Simulation summary

Calculations on defect chalcopyrite MnGa2S4 ((001) biaxial strain, ε = -1.5%) with r²SCAN yield a lowest optical phonon at the zone centre (negative if imaginary) of 104.6 cm⁻¹.